Relaxed structures from a DFT study of the etch step (*NH)SiF(CH3)2 + HF(g) → *NH2 + SiF2(CH3)2(g) (HF breaking the last Si-N back bond) on α-cristobalite SiO2(101) with 4.9 single silanols per nm²

They can include metastable forms, forms that only their symmetry keeps from distorting, and reference structures, such as a clean host or a free molecule. Many lattices were held, and may come from another functional. Learned potentials proposed many of the starting structures, and made any amorphous part.

A slab (2 C, 2 F, 23 H, 1 N, 63 O and 33 Si atoms), relaxed in r2SCAN+rVV10 with the first 40 atoms held:
124
Lattice="12.8567 0 0 -2.0524 12.6918 0 0 0 25" pbc="T T F"
H 7.08 2.814 6
H 3.353 5.987 6
H -0.375 9.16 6
H 8.755 12.333 6
H 1.73 0.184 6.474
H 10.859 3.357 6.474
H 7.132 6.53 6.474
H 3.405 9.703 6.474
O 5.86 1.102 7.332
O 2.133 4.275 7.332
O 11.262 7.448 7.332
O 7.535 10.621 7.332
Si 6.589 2.542 7.355
Si 2.862 5.715 7.355
Si -0.866 8.888 7.355
Si 8.264 12.061 7.355
Si 2.254 0.295 7.843
O 9.267 0.518 7.774
Si 11.383 3.467 7.843
O 5.539 3.691 7.774
Si 7.656 6.64 7.843
O 1.812 6.864 7.774
Si 3.929 9.813 7.843
O 10.941 10.037 7.774
O 0 2.816 7.898
O 9.129 5.989 7.898
O 5.402 9.162 7.898
O 1.675 12.335 7.898
Si 5.232 0.017 8.345
O 2.383 1.84 8.29
Si 1.505 3.19 8.345
O 11.512 5.013 8.29
Si 10.634 6.363 8.345
O 7.785 8.186 8.29
Si 6.907 9.536 8.345
O 4.058 11.358 8.29
O 7.806 2.577 8.414
O 4.078 5.75 8.414
O 0.351 8.923 8.414
O 9.481 12.096 8.414
Si 9.109 1.722 8.846
O 10.41 2.678 8.865
Si 5.38 4.894 8.853
O 6.681 5.849 8.864
Si 1.65 8.065 8.856
O 2.953 9.022 8.865
Si 10.774 11.236 8.853
O -0.772 12.186 8.868
O 5.232 0.619 9.847
O 1.545 3.827 9.825
O 10.668 7.017 9.816
O 6.925 10.182 9.823
O 8.931 1.15 10.345
O 10.515 10.664 10.339
O 5.205 4.32 10.355
O 1.463 7.489 10.355
O 0.145 2.114 11.23
O 9.208 5.342 11.204
O 5.465 8.512 11.229
Si 4.603 0.399 11.315
Si 0.886 3.554 11.268
Si 9.994 6.76 11.253
Si 6.266 9.919 11.266
O 1.767 11.679 11.374
O -0.161 4.739 11.599
O 8.971 7.957 11.593
O 5.25 11.129 11.62
O 3.608 1.622 11.665
Si 9.445 1.375 11.864
Si 5.694 4.541 11.885
Si 1.931 7.68 11.897
Si 11.043 10.82 11.863
O -0.35 10.154 11.966
O 10.908 0.749 12.1
O 7.163 3.922 12.138
O 3.411 7.076 12.129
O 9.558 2.94 12.245
O 5.807 6.108 12.259
O 2.033 9.238 12.308
O -1.649 12.377 12.27
O 5.795 0.432 12.418
Si 12.461 1.083 12.369
O 2.041 3.598 12.401
Si 8.712 4.31 12.357
O 11.156 6.752 12.378
Si 4.952 7.473 12.372
O 7.42 9.931 12.394
Si 1.141 10.586 12.405
Si -0.39 5.874 12.736
Si 5.088 12.277 12.745
O 8.387 0.608 12.814
Si 3.375 2.771 12.787
O 4.651 3.764 12.847
O 0.89 6.858 12.827
Si 8.735 9.061 12.763
O 10.013 10.048 12.844
O -0.182 1.782 13.826
O 8.945 5.005 13.816
O 5.151 8.168 13.834
O 1.064 11.154 13.912
H 9.858 4.977 14.143
H 0.697 1.68 14.217
O 3.042 2.128 14.242
O -0.759 5.153 14.151
H 6.062 8.199 14.164
O 8.374 8.296 14.153
H -0.386 4.277 14.31
H 8.696 7.392 14.254
H 4.706 10.548 14.256
N 4.948 11.54 14.295
H 1.773 11.648 14.338
H 3.689 1.554 14.67
H 6.657 11.33 14.812
H 7.035 1.97 14.941
F 7.492 11.251 15.258
F 4.849 0.053 15.444
Si 4.386 12.397 15.694
H 8.368 1.204 15.815
C 7.283 1.337 15.799
H 6.987 1.872 16.706
H 3.912 10.369 16.988
C 4.464 11.297 17.164
H 5.505 11.036 17.372
H 4.045 11.776 18.051

A slab (2 C, 2 F, 23 H, 1 N, 63 O and 33 Si atoms), relaxed in r2SCAN+rVV10 with the first 40 atoms held:
124
Lattice="12.8567 0 0 -2.0524 12.6918 0 0 0 25" pbc="T T F"
H 7.08 2.814 6
H 3.353 5.987 6
H -0.375 9.16 6
H 8.755 12.333 6
H 1.73 0.184 6.474
H 10.859 3.357 6.474
H 7.132 6.53 6.474
H 3.405 9.703 6.474
O 5.86 1.102 7.332
O 2.133 4.275 7.332
O 11.262 7.448 7.332
O 7.535 10.621 7.332
Si 6.589 2.542 7.355
Si 2.862 5.715 7.355
Si -0.866 8.888 7.355
Si 8.264 12.061 7.355
Si 2.254 0.295 7.843
O 9.267 0.518 7.774
Si 11.383 3.467 7.843
O 5.539 3.691 7.774
Si 7.656 6.64 7.843
O 1.812 6.864 7.774
Si 3.929 9.813 7.843
O 10.941 10.037 7.774
O 0 2.816 7.898
O 9.129 5.989 7.898
O 5.402 9.162 7.898
O 1.675 12.335 7.898
Si 5.232 0.017 8.345
O 2.383 1.84 8.29
Si 1.505 3.19 8.345
O 11.512 5.013 8.29
Si 10.634 6.363 8.345
O 7.785 8.186 8.29
Si 6.907 9.536 8.345
O 4.058 11.358 8.29
O 7.806 2.577 8.414
O 4.078 5.75 8.414
O 0.351 8.923 8.414
O 9.481 12.096 8.414
Si 9.11 1.722 8.85
O 10.409 2.678 8.867
Si 5.379 4.893 8.852
O 6.68 5.851 8.865
Si 1.65 8.063 8.855
O 2.952 9.023 8.866
Si 10.777 11.236 8.852
O -0.772 12.189 8.868
O 5.216 0.635 9.834
O 1.544 3.834 9.824
O 10.664 7.014 9.819
O 6.912 10.187 9.827
O 5.206 4.311 10.35
O 1.462 7.474 10.346
O 10.54 10.66 10.341
O 8.943 1.152 10.356
O 0.157 2.131 11.241
O 9.215 5.338 11.218
O 5.47 8.519 11.242
Si 4.583 0.434 11.301
Si 0.894 3.574 11.273
Si 10 6.755 11.26
Si 6.269 9.922 11.279
O 1.765 11.71 11.402
O 3.597 1.657 11.65
O -0.159 4.756 11.605
O 8.973 7.952 11.604
O 5.25 11.125 11.671
Si 9.475 1.378 11.872
Si 5.698 4.536 11.879
Si 1.943 7.677 11.882
Si 11.074 10.826 11.862
O -0.324 10.16 11.998
O 10.935 0.754 12.113
O 7.168 3.912 12.126
O 3.419 7.062 12.112
O 5.826 6.106 12.235
O 9.564 2.938 12.26
O 2.062 9.241 12.261
O -1.62 12.384 12.259
O 5.818 0.49 12.355
Si 12.492 1.09 12.378
O 2.044 3.629 12.409
Si 8.712 4.306 12.369
O 11.16 6.764 12.385
Si 4.957 7.46 12.37
O 7.436 9.947 12.396
Si 1.176 10.588 12.427
Si -0.38 5.892 12.744
Si 5.082 12.345 12.709
O 8.432 0.582 12.833
Si 3.372 2.789 12.799
O 4.651 3.78 12.845
O 0.898 6.878 12.828
Si 8.753 9.073 12.754
O 10.029 10.061 12.837
O -0.14 1.766 13.841
O 8.937 5.001 13.825
O 5.155 8.129 13.839
O 1.207 11.076 13.954
H 0.754 1.694 14.209
O 3.05 2.12 14.235
H 9.841 4.95 14.17
O -0.748 5.183 14.164
H 6.057 8.116 14.189
O 8.39 8.356 14.17
H 6.555 2.271 14.323
H 8.757 7.479 14.331
H 4.025 11.002 14.293
N 4.793 11.678 14.341
H 1.746 11.802 14.32
H -0.329 4.337 14.362
H 3.714 1.515 14.622
H 5.621 11.167 14.655
F 4.827 0.235 15.016
C 6.616 2.08 15.399
Si 6.49 0.263 15.778
H 7.55 2.506 15.767
H 5.775 2.619 15.847
F 8.102 0.01 16.138
H 3.622 11.138 17.224
C 3.746 12.221 17.338
H 2.763 12.627 17.582
H 4.43 12.382 18.173

A slab (2 C, 2 F, 23 H, 1 N, 63 O and 33 Si atoms), relaxed in r2SCAN+rVV10 with the first 40 atoms held:
124
Lattice="12.8567 0 0 -2.0524 12.6918 0 0 0 25" pbc="T T F"
H 7.08 2.814 6
H 3.353 5.987 6
H -0.375 9.16 6
H 8.755 12.333 6
H 1.73 0.184 6.474
H 10.859 3.357 6.474
H 7.132 6.53 6.474
H 3.405 9.703 6.474
O 5.86 1.102 7.332
O 2.133 4.275 7.332
O 11.262 7.448 7.332
O 7.535 10.621 7.332
Si 6.589 2.542 7.355
Si 2.862 5.715 7.355
Si -0.866 8.888 7.355
Si 8.264 12.061 7.355
Si 2.254 0.295 7.843
O 9.267 0.518 7.774
Si 11.383 3.467 7.843
O 5.539 3.691 7.774
Si 7.656 6.64 7.843
O 1.812 6.864 7.774
Si 3.929 9.813 7.843
O 10.941 10.037 7.774
O 0 2.816 7.898
O 9.129 5.989 7.898
O 5.402 9.162 7.898
O 1.675 12.335 7.898
Si 5.232 0.017 8.345
O 2.383 1.84 8.29
Si 1.505 3.19 8.345
O 11.512 5.013 8.29
Si 10.634 6.363 8.345
O 7.785 8.186 8.29
Si 6.907 9.536 8.345
O 4.058 11.358 8.29
O 7.806 2.577 8.414
O 4.078 5.75 8.414
O 0.351 8.923 8.414
O 9.481 12.096 8.414
Si 9.11 1.722 8.85
O 10.41 2.678 8.867
Si 5.379 4.893 8.853
O 6.68 5.85 8.865
Si 1.65 8.064 8.855
O 2.952 9.023 8.866
Si 10.777 11.236 8.852
O -0.772 12.188 8.868
O 5.216 0.636 9.834
O 1.545 3.836 9.822
O 10.665 7.014 9.819
O 6.91 10.188 9.826
O 5.207 4.309 10.349
O 1.463 7.476 10.347
O 10.539 10.659 10.339
O 8.943 1.15 10.356
O 0.166 2.127 11.238
O 9.219 5.335 11.216
O 5.476 8.517 11.245
Si 4.589 0.432 11.303
Si 0.897 3.573 11.272
Si 10.002 6.752 11.26
Si 6.274 9.922 11.28
O 1.779 11.704 11.405
O -0.159 4.751 11.604
O 8.976 7.949 11.606
O 3.599 1.65 11.656
O 5.254 11.122 11.678
Si 9.481 1.376 11.87
Si 5.702 4.533 11.877
Si 1.947 7.674 11.883
Si 11.079 10.823 11.858
O -0.317 10.157 11.985
O 10.942 0.752 12.105
O 7.172 3.907 12.121
O 3.424 7.059 12.107
O 5.831 6.102 12.233
O 9.57 2.936 12.256
O 2.065 9.236 12.268
O -1.614 12.381 12.257
O 5.829 0.493 12.352
Si 12.498 1.087 12.374
O 2.049 3.63 12.405
Si 8.715 4.302 12.366
O 11.165 6.762 12.383
Si 4.962 7.456 12.369
O 7.445 9.949 12.393
Si 1.179 10.584 12.426
Si -0.377 5.887 12.743
Si 5.089 12.346 12.711
O 8.442 0.58 12.834
Si 3.374 2.787 12.8
O 4.655 3.775 12.844
O 0.904 6.871 12.826
Si 8.759 9.072 12.754
O 10.038 10.057 12.836
O -0.136 1.763 13.837
O 8.937 4.995 13.824
O 5.158 8.121 13.84
O 1.193 11.077 13.952
H 0.756 1.693 14.207
O 3.048 2.125 14.238
H 9.841 4.944 14.171
O -0.746 5.181 14.164
H 6.06 8.11 14.19
O 8.393 8.361 14.172
H 6.538 2.275 14.313
H 8.767 7.489 14.343
H 4.036 11.004 14.298
N 4.798 11.686 14.346
H 1.742 11.795 14.32
H -0.324 4.338 14.366
H 3.706 1.511 14.621
H 5.628 11.182 14.666
F 4.817 0.231 15.004
C 6.587 2.092 15.391
Si 6.478 0.275 15.776
H 7.512 2.53 15.769
H 5.735 2.624 15.826
F 8.089 0.041 16.146
H 3.449 11.18 17.166
C 3.715 12.231 17.327
H 4.846 0.047 17.62
H 4.433 12.269 18.147

A slab (2 C, 2 F, 23 H, 1 N, 63 O and 33 Si atoms), relaxed in r2SCAN+rVV10 with the first 40 atoms held:
124
Lattice="12.8567 0 0 -2.0524 12.6918 0 0 0 25" pbc="T T F"
H 7.08 2.814 6
H 3.353 5.987 6
H -0.375 9.16 6
H 8.755 12.333 6
H 1.73 0.184 6.474
H 10.859 3.357 6.474
H 7.132 6.53 6.474
H 3.405 9.703 6.474
O 5.86 1.102 7.332
O 2.133 4.275 7.332
O 11.262 7.448 7.332
O 7.535 10.621 7.332
Si 6.589 2.542 7.355
Si 2.862 5.715 7.355
Si -0.866 8.888 7.355
Si 8.264 12.061 7.355
Si 2.254 0.295 7.843
O 9.267 0.518 7.774
Si 11.383 3.467 7.843
O 5.539 3.691 7.774
Si 7.656 6.64 7.843
O 1.812 6.864 7.774
Si 3.929 9.813 7.843
O 10.941 10.037 7.774
O 0 2.816 7.898
O 9.129 5.989 7.898
O 5.402 9.162 7.898
O 1.675 12.335 7.898
Si 5.232 0.017 8.345
O 2.383 1.84 8.29
Si 1.505 3.19 8.345
O 11.512 5.013 8.29
Si 10.634 6.363 8.345
O 7.785 8.186 8.29
Si 6.907 9.536 8.345
O 4.058 11.358 8.29
O 7.806 2.577 8.414
O 4.078 5.75 8.414
O 0.351 8.923 8.414
O 9.481 12.096 8.414
Si 5.379 4.893 8.85
Si 9.106 1.719 8.855
O 10.407 2.676 8.865
O 6.681 5.849 8.865
Si 1.651 8.064 8.854
O 2.953 9.02 8.865
Si 10.782 11.238 8.856
O -0.774 12.196 8.865
O 5.23 0.663 9.825
O 1.522 3.843 9.816
O 10.655 7.008 9.822
O 6.916 10.184 9.821
O 5.194 4.312 10.347
O 1.46 7.473 10.346
O 8.918 1.148 10.357
O 10.599 10.669 10.358
O 0.057 2.18 11.226
Si 0.834 3.602 11.249
O 9.173 5.368 11.236
O 5.44 8.542 11.242
Si 4.58 0.44 11.284
Si 9.97 6.781 11.258
Si 6.234 9.956 11.262
O 1.744 11.714 11.285
O 3.566 1.654 11.627
O -0.192 4.809 11.568
O 8.96 7.997 11.578
O 5.219 11.167 11.593
Si 9.381 1.373 11.894
Si 5.657 4.55 11.88
Si 1.922 7.698 11.884
Si 11.064 10.888 11.898
O 3.393 7.087 12.148
O 10.854 0.772 12.16
O 7.124 3.938 12.164
O 5.784 6.119 12.231
O 2.04 9.265 12.233
O -0.324 10.283 12.168
O 9.5 2.945 12.255
O -1.686 12.457 12.267
O 5.764 0.487 12.387
Si 12.404 1.149 12.379
O 1.992 3.642 12.376
Si 8.673 4.324 12.377
O 11.123 6.793 12.395
Si 4.937 7.487 12.372
O 7.401 9.974 12.383
Si 1.229 10.653 12.41
Si -0.412 5.92 12.73
Si 8.723 9.113 12.733
O 8.322 0.606 12.849
Si 3.316 2.793 12.754
O 4.593 3.789 12.835
O 0.862 6.911 12.826
O 9.997 10.105 12.834
Si 5.008 12.271 12.767
O -0.206 1.856 13.83
O 8.922 5.001 13.843
O 5.171 8.144 13.845
O 1.469 11.274 13.886
H 9.846 4.99 14.139
O -0.769 5.174 14.137
H 6.091 8.164 14.148
O 8.364 8.377 14.143
H 0.702 1.806 14.165
O 2.937 2.151 14.196
H 4.89 10.443 14.226
H 2.398 11.344 14.171
N 4.674 11.435 14.21
H -0.408 4.289 14.273
H 8.763 7.515 14.31
H 7 2.344 14.486
H 3.505 1.478 14.597
H 5.886 3.566 15.098
H 4.884 11.847 15.11
C 6.634 2.827 15.397
F 4.748 0.795 15.802
H 7.474 3.36 15.85
Si 5.919 1.607 16.557
F 7.002 0.468 16.86
H 4.442 2.961 17.958
C 5.249 2.246 18.142
H 6.026 2.757 18.716
H 4.852 1.434 18.755

A slab (2 C, 2 F, 23 H, 1 N, 63 O and 33 Si atoms), relaxed in r2SCAN+rVV10 with the first 40 atoms held:
124
Lattice="12.8567 0 0 -2.0524 12.6918 0 0 0 25" pbc="T T F"
H 7.08 2.814 6
H 3.353 5.987 6
H -0.375 9.16 6
H 8.755 12.333 6
H 1.73 0.184 6.474
H 10.859 3.357 6.474
H 7.132 6.53 6.474
H 3.405 9.703 6.474
O 5.86 1.102 7.332
O 2.133 4.275 7.332
O 11.262 7.448 7.332
O 7.535 10.621 7.332
Si 6.589 2.542 7.355
Si 2.862 5.715 7.355
Si -0.866 8.888 7.355
Si 8.264 12.061 7.355
Si 2.254 0.295 7.843
O 9.267 0.518 7.774
Si 11.383 3.467 7.843
O 5.539 3.691 7.774
Si 7.656 6.64 7.843
O 1.812 6.864 7.774
Si 3.929 9.813 7.843
O 10.941 10.037 7.774
O 0 2.816 7.898
O 9.129 5.989 7.898
O 5.402 9.162 7.898
O 1.675 12.335 7.898
Si 5.232 0.017 8.345
O 2.383 1.84 8.29
Si 1.505 3.19 8.345
O 11.512 5.013 8.29
Si 10.634 6.363 8.345
O 7.785 8.186 8.29
Si 6.907 9.536 8.345
O 4.058 11.358 8.29
O 7.806 2.577 8.414
O 4.078 5.75 8.414
O 0.351 8.923 8.414
O 9.481 12.096 8.414
Si 9.108 1.722 8.846
O 10.409 2.678 8.865
Si 5.378 4.891 8.855
O 6.68 5.847 8.866
Si 1.651 8.068 8.861
O 2.957 9.019 8.865
Si 10.775 11.237 8.853
O -0.772 12.186 8.867
O 5.276 0.622 9.842
O 1.534 3.82 9.829
O 10.661 7.008 9.821
O 6.925 10.172 9.824
O 8.919 1.152 10.342
O 10.518 10.675 10.345
O 5.184 4.314 10.354
O 1.458 7.543 10.381
O 0.094 2.123 11.23
O 9.177 5.344 11.207
O 5.469 8.488 11.232
O 1.742 11.63 11.222
Si 4.594 0.347 11.276
Si 0.87 3.546 11.269
Si 9.977 6.754 11.254
Si 6.257 9.905 11.262
O 3.578 1.563 11.594
O -0.154 4.749 11.608
O 8.962 7.958 11.596
O 5.239 11.114 11.603
Si 9.397 1.381 11.871
Si 5.648 4.507 11.896
Si 1.905 7.716 11.932
Si 11.02 10.843 11.875
O -0.364 10.204 12.007
O 10.857 0.751 12.122
O 7.13 3.917 12.142
O 3.384 7.12 12.168
O 9.525 2.945 12.252
O 5.739 6.071 12.291
O -1.692 12.4 12.291
O 5.726 0.334 12.439
Si 12.406 1.102 12.378
O 2.033 3.553 12.396
Si 8.676 4.314 12.36
O 11.135 6.741 12.384
Si 4.94 7.469 12.387
O 1.993 9.265 12.406
O 7.409 9.925 12.39
Si 1.144 10.642 12.368
Si 3.35 2.678 12.748
Si -0.404 5.875 12.746
O 8.31 0.631 12.798
O 4.615 3.687 12.835
O 0.861 6.879 12.844
Si 8.723 9.063 12.765
O 10.002 10.047 12.847
Si 5.06 12.238 12.756
O -0.232 1.821 13.827
O 8.907 5.016 13.817
O 5.186 8.171 13.84
O 1.193 11.469 13.767
H 9.817 4.982 14.148
H 3.22 0.97 14.176
H 0.656 1.745 14.202
O 3.05 1.924 14.16
O -0.765 5.145 14.159
H 8.678 7.388 14.249
H 6.105 8.166 14.152
O 8.359 8.294 14.154
H 4.934 10.43 14.201
H -0.435 4.246 14.285
N 5.041 11.445 14.28
H 1.776 11.232 14.501
H 6.853 11.423 14.631
H 6.019 1.663 14.874
F 7.754 11.429 14.926
H 7.644 1.588 15.57
C 6.609 1.257 15.7
Si 4.467 12.109 15.777
F 2.899 11.685 15.897
H 6.228 1.696 16.626
H 5.241 10.237 17.165
C 5.316 11.327 17.211
H 6.378 11.587 17.212
H 4.875 11.655 18.156

A slab (2 C, 2 F, 23 H, 1 N, 63 O and 33 Si atoms), relaxed in r2SCAN+rVV10 with the first 40 atoms held:
124
Lattice="12.8567 0 0 -2.0524 12.6918 0 0 0 25" pbc="T T F"
H 7.08 2.814 6
H 3.353 5.987 6
H -0.375 9.16 6
H 8.755 12.333 6
H 1.73 0.184 6.474
H 10.859 3.357 6.474
H 7.132 6.53 6.474
H 3.405 9.703 6.474
O 5.86 1.102 7.332
O 2.133 4.275 7.332
O 11.262 7.448 7.332
O 7.535 10.621 7.332
Si 6.589 2.542 7.355
Si 2.862 5.715 7.355
Si -0.866 8.888 7.355
Si 8.264 12.061 7.355
Si 2.254 0.295 7.843
O 9.267 0.518 7.774
Si 11.383 3.467 7.843
O 5.539 3.691 7.774
Si 7.656 6.64 7.843
O 1.812 6.864 7.774
Si 3.929 9.813 7.843
O 10.941 10.037 7.774
O 0 2.816 7.898
O 9.129 5.989 7.898
O 5.402 9.162 7.898
O 1.675 12.335 7.898
Si 5.232 0.017 8.345
O 2.383 1.84 8.29
Si 1.505 3.19 8.345
O 11.512 5.013 8.29
Si 10.634 6.363 8.345
O 7.785 8.186 8.29
Si 6.907 9.536 8.345
O 4.058 11.358 8.29
O 7.806 2.577 8.414
O 4.078 5.75 8.414
O 0.351 8.923 8.414
O 9.481 12.096 8.414
Si 9.109 1.722 8.846
O 10.409 2.678 8.865
Si 5.38 4.894 8.853
O 6.681 5.849 8.865
Si 1.65 8.065 8.856
O 2.953 9.022 8.866
Si 10.774 11.236 8.853
O -0.772 12.186 8.868
O 5.234 0.619 9.847
O 1.544 3.826 9.826
O 10.67 7.015 9.817
O 6.925 10.18 9.823
O 8.93 1.15 10.345
O 10.513 10.662 10.338
O 5.205 4.32 10.355
O 1.462 7.489 10.355
O 0.144 2.113 11.233
O 9.21 5.34 11.204
O 5.466 8.511 11.229
Si 4.604 0.396 11.315
Si 0.887 3.552 11.27
Si 9.995 6.758 11.253
Si 6.268 9.918 11.267
O 1.767 11.676 11.367
O -0.16 4.738 11.605
O 8.971 7.954 11.592
O 5.252 11.127 11.625
O 3.609 1.618 11.666
Si 9.444 1.375 11.864
Si 5.693 4.541 11.885
Si 1.931 7.68 11.896
Si 11.042 10.817 11.861
O -0.35 10.151 11.96
O 10.906 0.747 12.101
O 7.163 3.923 12.139
O 3.41 7.076 12.128
O 9.558 2.939 12.248
O 5.806 6.107 12.262
O 2.032 9.238 12.309
O -1.65 12.374 12.268
O 5.793 0.425 12.422
Si 12.46 1.079 12.369
O 2.043 3.595 12.403
Si 8.712 4.31 12.358
O 11.156 6.75 12.38
Si 4.951 7.473 12.372
O 7.423 9.929 12.393
Si 1.139 10.586 12.4
Si -0.389 5.875 12.739
Si 5.089 12.275 12.749
O 8.384 0.61 12.815
Si 3.377 2.767 12.788
O 4.651 3.762 12.846
O 0.89 6.86 12.829
Si 8.736 9.058 12.764
O 10.015 10.043 12.843
O -0.181 1.775 13.827
O 8.945 5.006 13.817
O 5.151 8.169 13.834
O 1.058 11.16 13.905
H 9.858 4.98 14.143
H 0.696 1.665 14.22
O 3.047 2.126 14.244
O -0.759 5.156 14.156
H 8.693 7.382 14.245
H 6.063 8.2 14.163
O 8.377 8.29 14.152
H -0.381 4.283 14.318
H 4.715 10.547 14.262
N 4.955 11.539 14.302
H 1.769 11.653 14.329
H 3.695 1.552 14.67
H 6.662 11.325 14.815
H 7.119 1.938 14.945
F 7.497 11.234 15.259
F 4.852 0.05 15.437
Si 4.384 12.388 15.703
C 7.279 1.326 15.838
H 8.357 1.189 15.96
H 6.902 1.885 16.699
H 3.882 10.362 16.994
C 4.445 11.284 17.171
H 5.482 11.011 17.387
H 4.025 11.77 18.055

A slab (2 C, 2 F, 23 H, 1 N, 63 O and 33 Si atoms), relaxed in r2SCAN+rVV10 with the first 40 atoms held:
124
Lattice="12.8567 0 0 -2.0524 12.6918 0 0 0 25" pbc="T T F"
H 7.08 2.814 6
H 3.353 5.987 6
H -0.375 9.16 6
H 8.755 12.333 6
H 1.73 0.184 6.474
H 10.859 3.357 6.474
H 7.132 6.53 6.474
H 3.405 9.703 6.474
O 5.86 1.102 7.332
O 2.133 4.275 7.332
O 11.262 7.448 7.332
O 7.535 10.621 7.332
Si 6.589 2.542 7.355
Si 2.862 5.715 7.355
Si -0.866 8.888 7.355
Si 8.264 12.061 7.355
Si 2.254 0.295 7.843
O 9.267 0.518 7.774
Si 11.383 3.467 7.843
O 5.539 3.691 7.774
Si 7.656 6.64 7.843
O 1.812 6.864 7.774
Si 3.929 9.813 7.843
O 10.941 10.037 7.774
O 0 2.816 7.898
O 9.129 5.989 7.898
O 5.402 9.162 7.898
O 1.675 12.335 7.898
Si 5.232 0.017 8.345
O 2.383 1.84 8.29
Si 1.505 3.19 8.345
O 11.512 5.013 8.29
Si 10.634 6.363 8.345
O 7.785 8.186 8.29
Si 6.907 9.536 8.345
O 4.058 11.358 8.29
O 7.806 2.577 8.414
O 4.078 5.75 8.414
O 0.351 8.923 8.414
O 9.481 12.096 8.414
Si 9.103 1.72 8.849
O 10.409 2.673 8.866
Si 5.379 4.891 8.854
O 6.681 5.848 8.866
Si 1.652 8.066 8.855
O 2.955 9.021 8.867
Si 10.781 11.239 8.857
O -0.772 12.193 8.865
O 5.268 0.665 9.818
O 1.535 3.817 9.831
O 10.65 7.001 9.826
O 6.907 10.179 9.825
O 8.881 1.15 10.343
O 5.187 4.313 10.353
O 1.459 7.501 10.359
O 10.588 10.686 10.364
Si 4.588 0.397 11.248
O 0.078 2.137 11.234
O 9.186 5.329 11.231
O 5.476 8.488 11.241
O 1.769 11.659 11.205
Si 0.862 3.555 11.27
Si 9.973 6.748 11.265
Si 6.25 9.914 11.27
O 3.549 1.589 11.572
O -0.157 4.766 11.596
O 8.952 7.947 11.609
O 5.211 11.101 11.632
Si 9.374 1.354 11.871
Si 5.649 4.508 11.895
Si 1.921 7.696 11.902
Si 11.051 10.871 11.908
O 10.844 0.736 12.066
O -0.319 10.285 12.137
O 7.125 3.906 12.151
O 3.395 7.091 12.153
O 9.503 2.915 12.269
O 5.757 6.07 12.288
O 2.036 9.259 12.302
O -1.701 12.43 12.33
O 5.742 0.425 12.381
Si 12.373 1.119 12.375
O 2.015 3.565 12.407
Si 8.672 4.295 12.376
O 11.137 6.751 12.391
Si 4.945 7.461 12.387
O 7.419 9.946 12.382
Si 1.227 10.653 12.364
Si 3.339 2.693 12.742
Si -0.398 5.887 12.743
O 8.319 0.58 12.823
O 4.602 3.701 12.832
O 0.866 6.895 12.834
Si 8.729 9.079 12.758
O 10.029 10.032 12.832
Si 5.01 12.249 12.758
O 12.541 1.867 13.819
O 8.9 4.983 13.839
O 5.176 8.156 13.845
O 1.471 11.393 13.806
H 3.224 0.965 14.144
H 6.097 8.173 14.149
H 2.398 11.37 14.101
O 3.066 1.92 14.152
H 9.812 4.961 14.164
O -0.74 5.147 14.155
O 8.351 8.342 14.163
H 0.517 1.706 14.278
H -0.437 4.235 14.251
H 8.71 7.457 14.304
H 4.844 10.496 14.276
N 4.723 11.509 14.276
F 8.533 11.732 14.672
H 7.002 1.873 14.835
H 7.816 11.955 15.228
H 5.382 1.502 15.43
C 6.448 1.379 15.64
Si 4.873 12.297 15.801
F 6.45 12.279 16.224
H 6.668 1.916 16.567
H 2.91 11.335 16.932
H 4.328 10.3 17.127
C 3.989 11.34 17.108
H 4.166 11.767 18.098
